DFT results

h-BN, Al_B–O_N complex, at the measured lattice, charge 0, spin 1/2, about Cs symmetry, nucleus: B with 3 N at 1.44 to 1.45 Å, 2.56 Å from the atom with the most spin, mean of 2 alike
functional: hybrid DFT (HSE06)
CQ(¹¹B): 3.64 MHz
η_EFG: 0.13
∫(ρ↑ − ρ↓) dV over the atom's Voronoi cell: 0.021 electrons
p-orbital spin population in the atom's PAW sphere: 0.009 electrons